At the PBE+D3(BJ) level, W₂MoVS₈ (tungsten molybdenum vanadium sulfide) [P3m1] shows an enthalpy of formation of -0.97 eV per atom.

At the optB88-vdW level, BaLi2GeS4 [I-42m] shows a calculated widest band gap in the vicinity of the Fermi level of 2.211 eV and a calculated E_gap (HOMO-LUMO) of 2.211 eV. When it is measured, the band gap is 3.66 eV (tetragonal).

According to r²SCAN+rVV10, neutral interstitial Sb (Sbᵢ) in half-Heusler NiScSb [F-43m] (supercell size: 24 atoms, reference: pure elements) (remark: doubtful: it includes the strain energy of another functional's geometry) has a defect formation enthalpy ΔHf of 5.71 eV.

At the DFT-PBE level, the (111) surface of δ-TiH2 [Fm-3m] (12.8 Å film) shows a distance between the top and bottom atomic planes of the slab of 11.99 Å and a smallest interatomic separation of 1.894 Å.

According to DFT-r2SCAN, an atomically thin sheet of tetradymite-type Bi₂Te₂Se (number of layers: 3) has an effective mass of electrons of 0.09 m_e.

According to DFT-r2SCAN, Mg2PCl [P-6m2] has a volume of 22.5 Å3/atom.

At the DFT-PBE level, the (100) surface of D022 NbPd3 [I4/mmm] (5.8 Å film) shows an E_vac − EF of 4.55 eV.

At the rSCAN level, an atomically thin sheet of MoWTe₂S₂ shows an E_vac − EF of 4.98 eV.

At the vdW-DF level, TiMoC [P3m1] shows a DOS within ~0.4 eV of EF of 0.607 states/eV per atom.

At the DFT-PBE level, the (100) surface of In4GaSb5 [I-4m2] (4.6 Å film) shows a calculated energy gap of 0.75 eV. As measured, bulk Ga0.2In0.8Sb (alloy, F-43m) has a band gap of 0.23 eV (polycrystal, 300 K, electrical and optical).

At the DFT-PBE level, a substitutional Mg impurity at the Au site (Mg_Au) in LiAuTe (lithium gold telluride) [Fddd] (site fraction 1/8) shows a calculated widest band gap in the vicinity of the Fermi level of 0.373 eV and a calculated E_gap (HOMO-LUMO) of 0.000 eV.

According to DFT-PBE, the (11-20) face of TiMoN₂ (titanium molybdenum nitride) [P-6m2] (slab thickness = 8.6 Å) has a mean nearest-neighbor separation of 2.077 Å, a distance between the top and bottom atomic planes of the slab of 7.090 Å and a smallest interatomic separation of 1.979 Å.

At the PBE0@PBE level, the (10-10) surface of wurtzite ZnS [P63mc] (13.3 Å film) shows a calculated energy gap of 4.05 eV. Experiment gives bulk ZnS (2H, P63mc) a band gap of 3.91 eV (2 K, gap at Gamma).

At the SevenNet-l3i5 (machine-learned potential) level, intermetallic AgCdIn [Fmmm] shows a volume of 22.5 Å3/atom.

According to SevenNet-0 (machine-learned potential), a substitutional As impurity at the Sn site (As_Sn) in Nb₂CSn MAX phase (site fraction 1/8) has an energy of substitution of -0.52 eV.

At the LAK level, HfThSi2O8 [I-4m2] shows an enthalpy of formation of -3.57 eV per atom.

At the MS2 level, SnGe₂S₄O₂ [P1] (remark: doubtful: it includes the strain energy of another functional's geometry) shows an enthalpy of formation of -0.71 eV per atom.

According to DFT-PBEsol, B₂NP(11-20) [R3m] (slab thickness = 5.8 Å) (remark: doubtful: the cells may differ in a second way, such as a distortion that only some of them made, so their differences needn't come from the stated change) has a calculated energy gap of 1.09 eV.

According to DFT-PBEsol, NbTiCN [P3m1] has a unit-cell parameter a of 2.962 Å and a length of lattice vector c of 5.527 Å.

At the PET-OMat-S (machine-learned potential) level, the (11-20) surface of PbSiGe2 [P3m1] (6.3 Å film) shows a surface energy per unit area of 0.49 J/m^2.

At the DFT-PBE level, a substitutional Fe impurity at the Mo site (Fe_Mo) in a sheet of molybdenum(IV) sulfide (site fraction 1/12) shows a calculated widest band gap in the vicinity of the Fermi level of 0.678 eV and a calculated E_gap (HOMO-LUMO) of 0.000 eV.

According to MACE-MPA-0 (machine-learned potential), intermetallic Nb₆SnPb [Pm-3] has an enthalpy of formation of -0.06 eV per atom.

At the PBE+D3(BJ) level, an atomically thin sheet of LiBiBr₄ (lithium bismuth bromide) [C2/m] (layer number N = 1) shows a mean nearest-neighbor separation of 2.790 Å, a vertical distance between the top and bottom atoms of 3.405 Å, a unit-cell parameter a of 4.050 Å and a cell length b of 6.935 Å.

At the DFT-r2SCAN level, Hf₂NbTa₂C₅ (hafnium niobium tantalum carbide) [Imm2] shows a DOS within ~0.4 eV of EF of 0.270 states/eV per atom.

According to DFT-PBEsol, t-zirconium oxide has a crystal density of 6.195 g/cm3 and a mean Zr–neighbor distance (4 nearest neighbors) of 2.068 Å. Measurements on it find a density of 6.1 g/cm³ (tetragonal).

According to DFT (LDA), a substitutional Br impurity at the Se site (Br_Se) (site 5 of 7) in Pt₅S₃Se₇ [P3m1] (x_Br = 4.76%) has a DOS within ~0.4 eV of EF of 0.308 states/eV per atom.

At the DFT-PBE level, the (010) face of Ga₂AlAs₃ (gallium aluminum arsenide) [Imm2] (slab thickness = 18.1 Å) shows an electron affinity (EA) of 4.19 eV.

At the DFT-PBEsol level, intermetallic NiFe(100) [Pmmn] (slab thickness = 5.0 Å) shows an E_vac − EF of 4.32 eV.

At the DFT-r2SCAN level, a sheet of VSnS4 [P2/m] (2 layers) shows an E_vac − EF of 6.26 eV.

According to DFT (LDA), InCuPI(11-20) [R3m] (slab thickness = 10.3 Å) has an electron affinity (EA) of 4.26 eV.

According to DFT-PBEsol, neutral antisite Cd on the Rh sublattice (Cd_Rh) in intermetallic RhCd₂ [P4/mmm] (24-atom supercell at -0.8% equibiaxial strain parallel to (001), Cd-rich growth conditions) has a defect formation enthalpy ΔHf of 0.36 eV.

According to DFT-HSE06, hafnium titanate(110) [I4₁md] (slab thickness = 4.7 Å) has a calculated energy gap of 5.52 eV. Experiment gives HfTiO4 (orthorhombic, Pbcn) an optical gap of 3.42 eV (film, annealed, indirect allowed transition, XPS Hf:Ti 0.38:0.62, optical absorption).